DFT results

## α-cristobalite SiO2(101) with 4.9 single silanols per nm², band of the Hf-O stretch of OH bonded to Hf (mixed with the motion of the slab's own bonds; the highest in wavenumber of 3 such; one mode per cell) at the reacting site before the step Hf-O-H* + SiH(NMe2)3 → Hf-O-SiH(NMe2)2* + HNMe2 (earlier: HfCl4 binds at O-H and loses Cl as HCl, then H2O replaces the grafted group's Cl with OH, releasing HCl (three times)), 1.6 nm² cell
DFT-PBEsol results
remark: such values missed their lab check in r2SCAN+rVV10; less sure, as it couples to atoms that were held
harmonic frequency: 698 cm⁻¹

## NH₂/NH-terminated β-Si₃N₄(0001) (6.0 NH₂ nm⁻², 6.0 NH nm⁻²), gain peak (mostly the antisymmetric N-H stretch of weakly hydrogen-bonded NH2 bonded to Si) in the infrared difference spectrum (after less before, reacting groups only, field normal to the surface, 20 cm-1 line width) of the step N-H* + SiMe3Cl → N-SiMe3* + HCl, in-plane cell area of 1.5 nm²
r2SCAN+rVV10 results
remark: such values missed their lab check in r2SCAN+rVV10; the product may have lower forms
harmonic frequency: 3619 cm⁻¹